Simulation summary

crystal & system & theory & remark & activation barrier from the adsorbed reactant [eV] & reverse activation barrier from the separately adsorbed products [eV] & energy of the transition state less that on the clean surface, both relative to the gas [eV] \\
\hline
surface reaction HCOOH(ads) → HCO(ads) + OH(ads) on CH2CHCH2-covered Ir(211) (1.8 CH2CHCH2 per nm²) & surface cell area 1.09 nm² & r2SCAN+rVV10//rev-vdW-DF2 & the same calculation in rev-vdW-DF2 missed its lab check on clean surfaces' barriers & 0.51 & 1.33 & 0.08 \\